DFT results

PBEsol+DMFT run on CaInVF6 (P312) finished: maximum PM-phase persistent d-shell moment = 1.964 μB, largest instantaneous d-shell magnetic moment = 2.083 μB
r2SCAN run on geikielite (magnesium titanate) (R-3), (10-11) surface plane, 16.7-Å-thick slab finished: γ_surf = 1.52 J/m^2
vdW-DF-cx run on Ca2AgO6I (R3), neutral Ca vacancy (site 2 of 2), 30-atom simulation cell, with respect to the elemental phases (remark: doubtful: it includes the strain energy of another functional's geometry) finished: energy of formation = 9.12 eV
r2SCAN run on Ta4TiV3Fe4 (P2/m) finished: average volume per atom = 13.9 Å³ per atom
vdW-DF-cx run on BaSbSe2F (P21/c), Na on the Ba site, 1 out of 8 (remark: doubtful: it includes the strain energy of another functional's geometry) finished: substitutional energy = 4.28 eV
MACE-MPA-0 (machine-learned potential) run on L12 TiPt3, Ru on the Ti site, 1 out of 8 finished: substitutional energy = 4.01 eV
MVS run on rubidium magnesium chloride (RbMgCl3) (P63/mmc), neutral Rb vacancy (site 2 of 2), 40-atom simulation cell (remark: doubtful: the moment doesn't fit the electron count, so bands are partly filled on this k-mesh) finished: total magnetization of the cell = 0.875 μB, highest spin moment of any atom = 0.147 μB
r2SCAN run on Hg6SSe5 (Cm), neutral Se vacancy (site 4 of 5), 24-atom simulation cell finished: theoretical highest occupied to lowest unoccupied eigenvalue gap = 0.104 eV
HSE06 run on pseudobrookite-type aluminum titanate, Cr on the Al site, 12.5% Cr-doped finished: unit cell dimension a = 3.618 angstrom, cell length b = 9.360 angstrom, lattice parameter c = 9.646 angstrom, average distance from the impurity site to the 6 nearest atoms = 1.969 angstrom, volume change per atom = 1.062 %
HSE06 run on Li3ClI2(100) (Imm2), 6.4-Å-thick slab finished: theoretical Eg^dir = 5.459 eV
PET-OMAD-S (machine-learned potential) run on V6Au(10-10) (R-3), 9.7-Å-thick slab finished: γ_surf = 2.29 J/m^2
PBEsol run on Cu3Au-type MnNi3 finished: stiffness matrix element C44 = 146.9 GPa, highest spin moment of any atom = 3.054 μB, Hill-averaged Poisson ratio = 0.280, polycrystalline longitudinal elastic wave velocity vl = 6.181 km/s, polycrystalline shear wave velocity = 3.415 km/s, θD from elastic constants = 513.2 K [experiment: ordered moment = 3.2 μB (for Mn, ordered alloy)]
HSE06 run on YbCoIn5 (P4/mmm), Pb on the In site (12-fold site), 1 out of 20 finished: substitutional energy = 0.15 eV
PBEsol run on ZrAgAl (P-6m2), (11-20) surface, 6.7 Å film finished: γ_surf = 1.74 J/m^2
HSE06 run on Fr2ThI6 (P-3m1) finished: unit cell dimension a = 8.661 angstrom, lattice parameter c = 7.182 angstrom, ρ_calc = 5.123 g/cm^3, mean nearest-neighbour (NN) spacing = 3.320 angstrom, minimum distance between any two atoms = 3.063 angstrom
WC run on Cd4SSeTe2 (P-4m2), neutral H interstitial, 32-atom cell, from the pure elements (remark: doubtful: it includes the strain energy of another functional's geometry) finished: energy of formation = 1.27 eV
HSE06 run on TiPdGe (P31m), Si substituting for Pd, 1 in 9 finished: DOS near EF (about ±0.4 eV) = 0.437 states/eV per atom
r²SCAN+D3(BJ) run on BiSb2Te4 (R-3m), sheet, 1 layer (remark: doubtful: differences from other cells or methods may come from unequal k-meshes, smearings or other settings) finished: energy of cleavage = 0.39 J/m^2
mBEEF run on Mg2Hf2Pt4SbAs3 (C2) (remark: doubtful: it includes the strain energy of another functional's geometry) finished: formation energy = -0.97 eV per atom
r2SCAN run on CoNi3Ge2Si2 (Amm2) finished: DOS near EF (about ±0.4 eV) = 0.234 states/eV per atom
HSE06 run on Ru3Te8 (R-3), neutral Ru vacancy, 33-atom cell, Ru-rich (remark: doubtful: it includes the strain energy of another functional's geometry) finished: energy of formation = 1.82 eV
AM05 run on copper aluminate (CuAl2O4) (Fd-3m), neutral Cu vacancy, 28-atom simulation cell finished: DOS near EF (about ±0.4 eV) = 0.482 states/eV per atom, spin polarisation near the Fermi level = -67.43 %, total magnetization of the cell = 5 μB, highest spin moment of any atom = 0.769 μB
HSEsol run on Sc3NiGa3Ge2(10-10) (P-62m), 22.9-Å-thick slab (remark: doubtful: it includes the strain energy of another functional's geometry) finished: γ_surf = 1.15 J/m^2
LDA run on MnGeCl4 (C2/m), atomically thin sheet, layer count 2 finished: energy of cleavage = 0.22 J/m^2